Computed values

crystal; space group; case; functional; calculated band gap [eV]; observed
β-cristobalite AlPO₄; F4̄3m; -; B1WC; 7.19; AlPO4 (phase not stated): optical gap 8.1 eV
PbGe; Cm; at p = 3 GPa; HISS+SOC; 0.00; -
CoAs₂; P2₁/c; +1% [010] uniaxial strain; LC-ωPBE; 3.86; unstrained CoAs2 (P21/c): band gap 0.35 eV (thermal gap, approximate)
rocksalt BaPo; -; -; PBEsol0; 2.61; -
Y₂Ni₂Si; Immm; -; r²SCAN+rVV10; 0.00; -
KScSeTe; R3m; -; HSE06; 1.70; -
K2MgH3F; Immm; +2% biaxial strain in the (001) plane; DD-PBE0; 6.33; -
Ge; P6̄2m; -; HISS; 0.00; -
Sr2Hf3O8; C2/m; at 1.5 GPa; HSE06; 5.96; -
MgCd₃S₄; R3m; (101̄0) biaxial strain, ε = -1.5%; HSE06; 2.44; -
Cd4ZnSeTe4; R3m; -; r²SCANh; 1.39; -
Zr4Rh4Bi3Sb; P-43m; -; r²SCAN; 1.18; -
Y₂SSe₂; C2/m; -; HSE06; 2.20; -
AgHg₂GaTe₄; I4̄2m; (001) biaxial strain, ε = -1.2%; PBEsol+D3; 0.00; -
V₂MoCr; F4̄3m; (001) biaxial strain, ε = -1.5%; r²SCAN; 0.00; -
In₂AlGaB₂N₆; P1; -; HSE06; 2.74; -